r2SCAN+rVV10 gives a surface Zr atom (bonded to 6 O and H; 1.6 Å below the adsorbate-free surface's top heavy atom) beside intact adsorbed SiHMe3 on hydroxylated monoclinic ZrO₂ (-111) facet with 4.5 μ-OH groups per nm² (coverage = 0.75/nm2) a minimum Zr–O bond length of 2.00 angstrom, a longest Zr-O bond distance of 2.32 angstrom and an interatomic distance between bonded Zr and H atoms of 2.26 angstrom.